Task: estimate the r²SCAN result for the (010) surface of In3P2As (Imm2) (18.9 Å film).
Answer: mean NN distance 2.559 Å, slab thickness between the outermost nuclei 17.35 Å and minimum interatomic distance 2.523 Å

Q: What does GGA-PBE give for the Ag1 Al3 (100) surface (C2/m) (4.8 Å thin film)?
A: The mean NN distance is 2.783 Å, the slab thickness between the outermost nuclei is 2.594 Å and the minimum interatomic distance is 2.780 Å.

Q: What does GGA-PBE give for the Au3 Bi1 (001) surface (Pmmn) (12.3 Å thin film)?
A: The mean NN distance is 2.896 Å, the slab thickness between the outermost nuclei is 10.46 Å and the minimum interatomic distance is 2.836 Å.

Q: What does GGA-PBEsol give for the Pb4 Se5 Sn1 (11-20) surface (R-3m) (6.4 Å thin film)?
A: The mean NN distance is 2.811 Å, the slab thickness between the outermost nuclei is 4.276 Å and the minimum interatomic distance is 2.665 Å.

Q: What does PBE+D3(BJ) give for a two-dimensional structure of Cl8 Cu1 Mg3 (P2/m) (1-layer)?
A: The mean NN distance is 2.457 Å, the vertical height h between the lowest and highest atoms is 2.807 Å, the length of lattice vector a is 6.170 Å and the unit-cell edge length b is 7.196 Å.

Task: estimate the LDA result for the (11-20) surface of K2ClI (R-3m) (4.5 Å film).
Answer: mean NN distance 2.999 Å, slab thickness between the outermost nuclei 2.860 Å and minimum interatomic distance 2.897 Å

Task: estimate the GGA-PBEsol result for the Ca1 Sn1 (010) surface (Cmcm) (22.9 Å thin film).
Answer: mean NN distance 3.075 Å, slab thickness between the outermost nuclei 20.00 Å and minimum interatomic distance 2.915 Å

Q: What does GGA-PBE give for a thin film exposing the (11-20) face of niobium nitride (about 8 Å thick, with hafnium in place of the outermost niobium)?
A: The mean NN distance is 2.135 Å, the vertical height h between the lowest and highest atoms is 6.038 Å and the nearest-neighbor distance between a substituted site and the rest of the film is 2.060 Å.

Q: What does GGA-PBEsol give for the Al1 Li1 Si1 (001) surface (P4/nmm) (13.2 Å thin film)?
A: The mean NN distance is 2.620 Å, the slab thickness between the outermost nuclei is 11.07 Å and the minimum interatomic distance is 2.543 Å.

Q: What does GGA-PBEsol give for a (001) film of CrO2 (about 7 Å thick, with S for the outermost O)?
A: The mean NN distance is 1.876 Å, the vertical height h between the lowest and highest atoms is 7.410 Å and the nearest-neighbor distance between a substituted site and the rest of the film is 2.046 Å.

Task: estimate the GGA-PBE result for the rutile zinc fluoride (001) surface (P4_2/mnm) (6.3 Å thin film).
Answer: mean NN distance 1.948 Å, slab thickness between the outermost nuclei 4.961 Å and minimum interatomic distance 1.907 Å

Q: What does GGA-PBE give for the Co1 Ni1 Si6 Ti1 (100) surface (I4mm) (3.7 Å thin film)?
A: The mean NN distance is 2.358 Å, the slab thickness between the outermost nuclei is 2.452 Å and the minimum interatomic distance is 2.253 Å.

Task: estimate the GGA-PBE result for the Al2 Cu1 Mn1 (110) surface (P4/mmm) (6.0 Å thin film).
Answer: mean NN distance 2.577 Å, slab thickness between the outermost nuclei 4.138 Å and minimum interatomic distance 2.563 Å

Task: estimate the GGA-PBE result for the C1 Si3 (100) surface (Fmm2) (6.8 Å thin film).
Answer: mean NN distance 1.879 Å, slab thickness between the outermost nuclei 5.618 Å and minimum interatomic distance 1.808 Å

Task: estimate the GGA-PBEsol result for the (110) surface of Heusler TaRu2Al (Fm-3m) (8.7 Å film).
Answer: mean NN distance 2.573 Å, slab thickness between the outermost nuclei 6.723 Å and minimum interatomic distance 2.532 Å

Q: What does GGA-PBEsol give for a thin film exposing the (10-10) face of tantalum nitride (about 8 Å thick, with vanadium in place of the outermost tantalum)?
A: The mean NN distance is 2.029 Å, the vertical height h between the lowest and highest atoms is 5.219 Å and the nearest-neighbor distance between a substituted site and the rest of the film is 1.957 Å.

Task: estimate the GGA-PBE result for a (11-20) film of HgIn (about 7 Å thick, with Ag for the outermost Hg).
Answer: mean NN distance 2.905 Å, vertical height h between the lowest and highest atoms 5.079 Å and nearest-neighbor distance between a substituted site and the rest of the film 2.809 Å

Task: estimate the GGA-PBE result for the Pb1 Sr1 (010) surface (Cmcm) (12.4 Å thin film).
Answer: mean NN distance 3.345 Å, slab thickness between the outermost nuclei 9.265 Å and minimum interatomic distance 3.184 Å

Task: estimate the r²SCAN result for the ordered ThSi0.5Ge0.5 (010) surface (Pmc2_1) (11.7 Å thin film).
Answer: mean NN distance 2.870 Å, slab thickness between the outermost nuclei 10.24 Å and minimum interatomic distance 2.638 Å

Task: estimate the GGA-PBEsol result for the (110) surface of HfCo2Si (P4/mmm) (5.9 Å film).
Answer: mean NN distance 2.431 Å, slab thickness between the outermost nuclei 4.501 Å and minimum interatomic distance 2.267 Å

Task: estimate the GGA-PBEsol result for the CuPt-type GaAs0.5Sb0.5 (11-20) surface (8.3 Å thin film).
Answer: mean NN distance 2.494 Å, slab thickness between the outermost nuclei 7.195 Å and minimum interatomic distance 2.436 Å

Task: estimate the GGA-PBEsol result for a thin film exposing the (0001) face of silver (about 10 Å thick, with gold in place of the outermost silver).
Answer: mean NN distance 2.853 Å, vertical height h between the lowest and highest atoms 7.079 Å and nearest-neighbor distance between a substituted site and the rest of the film 2.902 Å

Q: What does GGA-PBE give for the Ag1 In4 Ni1 (100) surface (I422) (10.2 Å thin film)?
A: The mean NN distance is 2.711 Å, the slab thickness between the outermost nuclei is 8.874 Å and the minimum interatomic distance is 2.643 Å.

Q: What does GGA-PBEsol give for the Mg2 S3 Se1 Zn2 (11-20) surface (P3m1) (9.8 Å thin film)?
A: The mean NN distance is 2.344 Å, the slab thickness between the outermost nuclei is 8.390 Å and the minimum interatomic distance is 2.234 Å.

Task: estimate the GGA-PBEsol result for a thin film exposing the (0001) face of alumina (about 9 Å thick, with indium in place of the outermost aluminum).
Answer: mean NN distance 1.837 Å, vertical height h between the lowest and highest atoms 7.437 Å and nearest-neighbor distance between a substituted site and the rest of the film 1.945 Å

Q: What does GGA-PBEsol give for the C1 N2 Ta2 W1 (010) surface (Amm2) (8.8 Å thin film)?
A: The mean NN distance is 2.142 Å, the slab thickness between the outermost nuclei is 7.141 Å and the minimum interatomic distance is 2.076 Å.

Q: What does GGA-PBEsol give for the As1 Ga3 P2 (11-20) surface (P3m1) (3.9 Å thin film)?
A: The mean NN distance is 2.311 Å, the slab thickness between the outermost nuclei is 2.630 Å and the minimum interatomic distance is 2.285 Å.

Q: What does GGA-PBEsol give for the (110) surface of In2O3 (C2/m) (6.4 Å film)?
A: The mean NN distance is 2.058 Å, the slab thickness between the outermost nuclei is 4.690 Å and the minimum interatomic distance is 2.045 Å.

Q: What does GGA-PBE give for the (100) surface of matlockite-type BaFCl (P4/nmm) (8.9 Å film)?
A: The mean NN distance is 2.762 Å, the slab thickness between the outermost nuclei is 6.691 Å and the minimum interatomic distance is 2.542 Å.

Q: What does GGA-PBEsol give for the Al6 Fe1 Mo1 (010) surface (C2/m) (7.3 Å thin film) (remark: doubtful)?
A: The mean NN distance is 2.559 Å, the slab thickness between the outermost nuclei is 5.949 Å and the minimum interatomic distance is 2.404 Å.

Task: estimate the GGA-PBEsol result for the In1 Na1 Se1 Te1 (100) surface (C2/m) (8.0 Å thin film).
Answer: mean NN distance 2.759 Å, slab thickness between the outermost nuclei 7.182 Å and minimum interatomic distance 2.580 Å

Q: What does GGA-PBEsol give for a thin film exposing the (001) face of indium (about 11 Å thick, with silver in place of the outermost indium)?
A: The mean NN distance is 2.942 Å, the vertical height h between the lowest and highest atoms is 7.780 Å and the nearest-neighbor distance between a substituted site and the rest of the film is 2.845 Å.